Calculated properties

the gas-phase oxidative addition RhCl3 + Cl2 → RhCl5 was studied in transition-state theory with Eckart tunneling on r²SCAN-D4//ωB97X-D3(BJ) (remark: the same calculation in ωB97M-V missed its lab check on rates; a ground state's spin is unsure; part of the path wasn't followed, so the barrier may be higher; needs a change of spin, so may be far slower; another path, which needs no crossing of spins, may set the rate; may be far slower at low pressure), where its log10 of the high-pressure-limit rate constant (cm³ molecule⁻¹ s⁻¹) for the triplet pathway at 100 °C equals -9.5, its log10 of the high-pressure-limit rate constant (cm³ molecule⁻¹ s⁻¹) for the triplet pathway at 200 °C equals -9.6, its log10 of the high-pressure-limit rate constant (cm³ molecule⁻¹ s⁻¹) for the triplet pathway at 300 °C equals -9.9 and its log10 of the high-pressure-limit rate constant (cm³ molecule⁻¹ s⁻¹) for the triplet pathway at 400 °C equals -10.3. Al on Ti's site next to interstitial H in rutile TiO2 (P42/mnm) (charge +1, spin 1/2, about C1 symmetry, nucleus: O with 3 Ti at 1.90 to 2.12 Å, 2.73 Å from the atom with the most spin) was studied in DFT-HSE06, where its principal component of A(¹⁷O) with the smallest absolute value equals -0.54 MHz, its ¹⁷O A-tensor eigenvalue of intermediate magnitude equals -0.91 MHz, its largest-magnitude principal value of the ¹⁷O hyperfine tensor equals -16.2 MHz and its core contribution to the ¹⁷O Fermi contact term equals 4.25 MHz. 2H-WSe2 (P63/mmc) doped on the Se site to O/(O + Se) = 6.25% (2.0×10²¹ cm⁻³) (layered crystal in bulk form, neutral dopant superlattice, r2SCAN+rVV10 cell parameters of the undoped host, SOC excluded) was studied in LAK on r²SCAN+rVV10 geometries (remark: not checked against measurements), where its no. of free carriers per dopant (host conduction or valence band) equals 0.00. Within DFT-HSE06, an O atom (bonded to 1 Si at 1.71 Å and 3 Hf at 2.26 to 2.33 Å; 2.0 Å into the amorphous HfO2 from the SiO2/HfO2 interface nearest the channel's upper face) in a stack of Si0.5Ge0.5(001) channel strained to Si with HfO2/SiO2 as gate dielectric (remark: one small model of the interface; the alloy is an ordered stand-in) is found to have a ground-state IAO charge of O of -0.85 e. Within DFT-r2SCAN, an O atom (neighbours Ga at 1.83 Å (which has 4 O), In at 2.11 Å (5 O), Zn at 2.18 Å (4 O), In at 2.33 Å (6 O); 1.65 Å from the defect) at an O vacancy (charge +2; the missing O was bonded to 1 In, 2 Ga and 1 Zn; nearest metals Zn at 2.2 Å, Ga at 2.3 Å, Ga at 2.4 Å, In at 2.5 Å and Zn at 3.4 Å) in amorphous multicomponent oxide with In, Ga and Zn cations in a mole ratio of 3:1:2 (remark: such values missed their lab check; a learned potential made the glass) is found to have an oxygen-17 quadrupolar coupling C_Q of 3.53 MHz and a quadrupole asymmetry parameter η of 0.54. Within r²SCAN on HSE06 geometries, the N-S pair (NO–SO) in beta-Ga2O3 (C2/m, #12) (charge 0, spin 1/2, on the O site with 3 Ga at a mean 1.91 Å and the O site with 3 Ga at a mean 1.87 Å, about C1 symmetry, nucleus: Ga with 4 O at 1.83 to 1.86 Å, 3.29 Å from the atom with the most spin) (remark: this charge is never the stable one; the isotropic part lacks core polarization; in a test radical the isotropic part was over 25% off the all-electron value) is found to have an A_iso(⁶⁹Ga) of -9.89 MHz and a Ga-69 dipolar hyperfine constant A_dip (A∥ = A_iso + 2A_dip) of 0.43 MHz. Within rev-vdW-DF2//r²SCAN+rVV10, the reaction AsH3(g) + Cl* → AsH2* + HCl(g) (exchange with a surface group; the molecule's H atom bonds to the surface group's Cl atom, and the rest of the molecule stays on the surface) at a surface Al atom on otherwise adsorbate-free AlSb(110) surface (H* on an Sb next to the site, 1.61 nm² cell) (remark: not checked against measurements) is found to have an adsorption energy prior to reaction, negative for binding of -0.79 eV and an E_rxn (separated products vs. separated reactants) of 1.17 eV. Within PBE0-D3(BJ)/SMD//B3LYP-D4, the H3O⁺ acid hydrolysis of the Si-H bond in Si(SiH3)2(OH)-H in aqueous solution (Si cluster model) (3 additional explicit water molecules, 1 M etchant, direct pathway without adduct formation) (remark: this method missed its lab check; the change with temperature is unreliable; probably too high, as the hydronium must stay beside the bond) is found to have a base-10 logarithm of the per-bond Eyring rate in s⁻¹ at 80 °C and an etchant concentration of 1 mol L⁻¹ of -4.7 and a base-10 logarithm of the per-bond Eyring rate in s⁻¹ at 160 °C and an etchant concentration of 1 mol L⁻¹ of -3.1. an Ag atom dissolved interstitially in amorphous TaN (largest interstitial voids as initial sites, relaxed, arithmetic mean over sites) was studied in RPBE on r²SCAN geometries (remark: the same calculation in r2SCAN missed its lab check; a learned potential made the glass; the glass settled further at some sites; an estimate, as the glass settled further at some sites; single hops understate the barrier to diffusion), where its solution energy at the saddle point of the lowest-barrier hop, relative to bulk Ag equals 4.45 eV. An O atom (neighbours Ga at 1.81 Å (which has 4 O), In at 2.05 Å (5 O), In at 2.13 Å (6 O)) in amorphous InGaZnO4 (cooled at 3 K/ps) (defect-free, quenched sample 7, 1 eV broadening, energy scale calibrated to ZnO's measured peak) was studied in r²SCAN with a full core hole (remark: such values missed their lab check; a learned potential made the glass), where its O K-edge absorption threshold (taken at a cross-section of 0.25 Mb) equals 531.91 eV, its O K-edge XAS centroid (528–548 eV) equals 538.41 eV and its position of the only O K-edge absorption peak equals 536.1 eV. Ba at the Al position (BaAl) in Al7 In1 N8 (Cm, #8) (atomically ordered alloy, substitution at the 2a Wyckoff site, 4 neighbouring N atoms, average site–N distance 1.91 Å) was studied in DD-RSH-CAM (remark: this method missed its lab check on levels), where its zero-phonon line (ZPL) for electron capture at q = 0 equals 3.25 eV, its reorganisation energy λ for electron capture by a centre of charge 0 equals 0.75 eV, its mean phonon energy E_ph for capture of an electron by the 0 charge state equals 67 meV, its lower bound on the HR factor for electron capture at charge 0 equals 11.3, its classical barrier for nonradiative electron capture in the 0 charge state equals 2.07 eV and its emission peak energy for radiative electron capture in charge state 0 equals 2.50 eV. Within RPBE on rescaled r²SCAN geometries, Al1 Os1 (Pm-3m, #221) (remark: not checked against measurements) is found to have a bulk Sharvin conductance per unit area in the [110] direction at 300 K of 1.33 ×10¹⁵ S/m². Within harmonic transition-state theory on optB88-vdW//rev-vdW-DF2, the elementary step SiH3Cl* → SiH2Cl* + H* on CoSi(100) (Co/Si termination) precovered with 1.9 ethylcyclopentadienyl (EtCp) per nm² (slab area 1.56 × 10⁻¹⁴ cm² per cell) (remark: the same calculation in rev-vdW-DF2 missed its lab check on clean surfaces' barriers) is found to have a base-10 logarithm of the per-site reverse rate constant in s⁻¹ at 300 °C and unit coverages of 9.9 and a log10 γ (reaction probability per gas-phase collision with the surface, no blocking by the layer, 300 °C) of 0.0. Lu on Hf's site next to Ti on Hf's site in monoclinic HfO2 (P21/c) (charge +2, spin 3/2, about C1 symmetry, nucleus: O with 2 Hf at 2.12 to 2.23 Å and 1 Lu at 2.29 Å, 5.08 Å from the atom with the most spin) was studied in DFT-HSE06, where its l = 1 component of the spin population in the atom's PAW sphere equals 0.644 electrons. Within TASK, interstitial hydrogen near the Si3N4/Si(111) heterointerface (4.1 Å on the Si side of interface 2, coordinated by 2 Si at charge +1 and by 1 Si at charge -1) (remark: one site in one model; its depth differs with its charge; the same calculation in HSE06 missed its lab check) is found to have an E_t − E_v (0/-1), Si of 0.84 eV. Within LAK on r²SCAN geometries, an O atom (bonded to 2 In and 1 Ga; 3.45 Å from the defect) at interstitial H (charge -1; as a hydroxyl; nearest metals Ga at 2.4 Å, In at 2.4 Å, In at 2.5 Å, In at 2.7 Å and In at 3.5 Å) in a-In-Ga-O (cation ratio In:Ga = 3:1) (remark: such values missed their lab check; a learned potential made the glass; metals trap two of the electrons, and in HSE06 such forms are almost never as stable as charge +1; includes a lasting rearrangement of the glass) is found to have an oxygen-17 quadrupolar coupling C_Q of 4.93 MHz. The C-Ge pair (CSi–GeSi) in β-Si3N4 (charge +1, spin 1/2, about C1 symmetry, nucleus: N with 3 Si at 1.74 to 1.75 Å, 2.79 Å from the atom with the most spin) was studied in r²SCAN on HSE06 geometries, where its e²Qq/h (¹⁴N) equals -1.82 MHz and its spin density integrated over the atom's Voronoi cell equals 0.070 electrons. Within DFT-HSE06, the Be-Ca pair (BeAl–CaAl) in 2H-AlN (lowest formation energy configuration for each q) (remark: not checked against measurements) is found to have a relaxation volume in charge state 0 of 6.2 Å3, a slope of the defect formation energy versus biaxial strain in the (001) plane (tensile positive) for charge state 0 of -101 meV/%, a dE_f/dε for uniaxial stress ∥ [100] (ε > 0 in tension, q = 0, min. over orientations) of -106 meV/% and a strain derivative of the defect formation energy for uniaxial stress along [100] (tensile strain positive), charge state 0, maximum over defect orientations of 59 meV/%. Within ωB97X-D3(BJ), the gas-phase ligand exchange GaF3 + In(CH3)3 → Ga(CH3)F2 + In(CH3)2F is found to have an internuclear separation of the reacting Ga–F bond in the first reactant of 1.73 Å, a BO_Mayer(Ga–F) of the reacting bond in reactant 1 of 1.06, a q_Hirshfeld(Ga) in the first reactant of 0.83 e, a bond distance d(In–C) (reactant 2, reacting bond) of 2.15 Å, a second-reactant Mayer bond order for the In–C bond that undergoes reaction of 1.03 and a Hirshfeld partial charge on the In atom of the second reactant of 0.60 e. Si(CH3)(CHCH2)(ads) → SiCHCH2(ads) + CH3(ads) on η2-phase CuAl(001), Al/Cu-terminated, Miller indices referred to axes b < c < a was studied in RPBE//rev-vdW-DF2, where its transition-state energy relative to the adsorbed reactant equals 1.12 eV. Al on Zn's site next to Al on Zn's site in zinc-blende ZnS (F-43m) (charge 0) was studied in DFT-r2SCAN (remark: such values missed their lab check, which had only other elements), where its initial-state chemical shift of the Zn 2p binding energy with respect to the defect-free host, averaged over 4 atoms located 4.3 Å from the center of the defect equals 0.08 eV. Within DFT-r2SCAN, Ru_Co substitutional defect at the coincidence-site interface of B20-type CoSi(001) and Ti-terminated TiN(111) (one solute per 1.15 nm² of interface, lattice-matched at 6:15 surface cells with a 0° twist, mismatch strain of 1.5% and -2.4% taken up by TiN) (remark: not checked against measurements; an idealized interface, with no sites tried inside the TiN; r2SCAN probably overstates its magnetism; the host has moments that may be an artifact; the interface was relaxed in a higher electronic state) is found to have an E_seg at the most stable segregation site, relative to a substitutional site in bulk CoSi (negative if bound) of -0.83 eV. Within DFT-r2SCAN, the Ga vacancy at the As core of the Frank partial of vacancy type in GaAs (F-43m) (Burgers vector 1/3⟨111⟩, line along ⟨110⟩, fault plane (111), lowest core structure found, one defect per 16.0 Å of line) (remark: this method missed its lab check in Si; may include the metastable core's own relaxation) is found to have a dislocation binding energy of the defect with charge 0, positive if attractive of 2.93 eV. Within DFT-HSE06, Au on Zn's site in wurtzite ZnO (P63mc) (net spin 1 μB at charge 0 and 0 μB at charge -1) (remark: from an extrapolated curve; such barriers missed their lab check, and real ones can be far lower) is found to have a classical hole capture barrier at charge -1 from the configuration coordinate diagram of 0.31 eV.